Calculated properties

| Formula | Symmetry | System | Theory | Remark | Result |
|---|---|---|---|---|---|
| magnesium cadmium zinc oxide (MgCd₄Zn₃O₈) | Pm, monoclinic | -1.2% [001] uniaxial strain | DFT (PBEsol) | - | elastic strain energy 0.507 meV per atom; uniaxial stress σ (positive in tension) -0.906 GPa |
| SnGe2Te3 | P-3m1 | +2% biaxial strain in the (0001) plane, other dimensions held | PET-OMat-S (machine-learned potential) | - | elastic strain energy 6.342 meV per atom; mean in-plane stress (negative in compression) 1.685 GPa |
| wurtzite tin carbide | P6₃mc, hexagonal | ε_biax = +1.5% in the (0001) plane | PET-MAD-S 1.6 (machine-learned potential) | - | elastic strain energy 7.278 meV per atom; mean in-plane stress (negative in compression) 4.712 GPa |
| hafnium zirconium titanium oxide (HfZr₂TiO₈) | Pm, monoclinic | under +2.4% shear between [010] and [100] | PET-OMAD-S (machine-learned potential) | - | elastic strain energy 0.982 meV per atom; shear stress 1.537 GPa |
| ordered In₀.₅Ga₀.₅As | Cm, monoclinic | -1.2% [100] uniaxial strain | MACE-MPA-0 (machine-learned potential) | - | elastic strain energy 0.789 meV per atom; uniaxial stress σ (positive in tension) -0.776 GPa |
| cobalt platinum nickel silicide (Co₂PtNiSi₄) | Pm, monoclinic | -3% biaxial strain in (001), no Poisson relaxation | MACE-MPA-0 (machine-learned potential) | - | elastic strain energy 33.73 meV per atom; mean in-plane stress (negative in compression) -15.49 GPa |
| In5Al3P7As | Cm | +3% biaxial strain in the (001) plane, other dimensions held | DFT (PBEsol) | - | elastic strain energy 19.88 meV per atom; mean in-plane stress (negative in compression) 4.233 GPa |
| K₂TaSbO₆ | P4/mmm, tetragonal | +1% [110] uniaxial strain | DFT (PBEsol) | - | elastic strain energy 1.009 meV per atom; uniaxial stress σ (positive in tension) 2.764 GPa |
| ordered Zn₀.₂₅Cd₀.₇₅Te | P-43m, cubic | -2.4% [110] uniaxial strain | MACE-MPA-0 (machine-learned potential) | - | elastic strain energy 2.430 meV per atom; uniaxial stress σ (positive in tension) -0.935 GPa |
| scandium copper indium oxide (ScCu₂InO₄) | C2/m, monoclinic | -1.5% [001] uniaxial strain | DFT (r2SCAN) | - | elastic strain energy 1.484 meV per atom; uniaxial stress σ (positive in tension) -2.182 GPa |
| copper indium aluminum oxide (Cu₃In₂AlO₆) | C2/m, monoclinic | ε_biax = +3% in the (010) plane | MACE-MPA-0 (machine-learned potential) | - | elastic strain energy 19.63 meV per atom; mean in-plane stress (negative in compression) 7.815 GPa |
| tin silicide (SnSi₁₁) | P-4m2, tetragonal | ε_biax = +3% in the (001) plane | PET-OMat-S (machine-learned potential) | - | elastic strain energy 16.19 meV per atom; mean in-plane stress (negative in compression) 3.838 GPa |
| Ge₆Sn₂Se₇Te | Pm, monoclinic | ε_biax = +3% in the (001) plane | DFT (PBEsol) | - | elastic strain energy 6.389 meV per atom; mean in-plane stress (negative in compression) 1.660 GPa |
| indium aluminum antimonide (In₂AlSb₃) | P3m1, trigonal | -1% [11-20] uniaxial strain | PET-MAD-S 1.6 (machine-learned potential) | - | elastic strain energy 0.614 meV per atom; uniaxial stress σ (positive in tension) -0.596 GPa |
| Ge3Si3N8 | Pm | -1% biaxial strain in the (010) plane | DFT (PBEsol) | doubtful | elastic strain energy 3.749 meV per atom |
| chromium zirconium titanium nitride (Cr₂ZrTiN₄) | Pmm2, orthorhombic | uniaxial [010] strain of +1.5%, laterally clamped | MACE-MPA-0 (machine-learned potential) | - | elastic strain energy 2.454 meV per atom; uniaxial stress σ (positive in tension) 5.164 GPa |
| α-zinc phosphide | - | ε_biax = +1% in the (100) plane | DFT (PBEsol) | - | elastic strain energy 1.329 meV per atom; mean in-plane stress (negative in compression) 1.176 GPa |
| magnesium zirconium oxide (Mg₂ZrO₄) | Imma, orthorhombic | +3% [010] uniaxial strain | DFT (PBEsol) | - | elastic strain energy 7.672 meV per atom; uniaxial stress σ (positive in tension) 7.032 GPa |
| indium gallium aluminum oxide (In₂GaAlO₆) | R3, rhombohedral | under +4.5% shear between [11-20] and [1-100] | SevenNet-0 (machine-learned potential) | - | elastic strain energy 5.421 meV per atom; shear stress 3.446 GPa |
| inverse spinel magnesium gallate | Imma, orthorhombic | +2.25% [001] uniaxial strain | DFT (PBEsol) | - | elastic strain energy 2.721 meV per atom; uniaxial stress σ (positive in tension) 4.023 GPa |
| lead niobium titanium oxide (Pb₂NbTiO₆) | P4/mmm, tetragonal | ε_biax = +3.6% in the (110) plane | PET-OMat-S (machine-learned potential) | - | elastic strain energy 26.98 meV per atom; mean in-plane stress (negative in compression) 8.704 GPa |
| Ba2ZrTiO6 | Fm-3m | +1% uniaxial strain along [001] | optB88-vdW | doubtful: it includes the strain energy of another functional's geometry | elastic strain energy -1.888 meV per atom |
| monoclinic barium bismuthate | C2/m, monoclinic | +1% [010] uniaxial strain | DFT (PBE) | - | elastic strain energy 0.700 meV per atom; uniaxial stress σ (positive in tension) 1.305 GPa |
| ordered Sn₀.₅Ge₀.₅O₂ | Pnc2, orthorhombic | +3% biaxial strain in (001), no Poisson relaxation | rigid-ion Morse (force field) | - | elastic strain energy 31.78 meV per atom; mean in-plane stress (negative in compression) 14.91 GPa |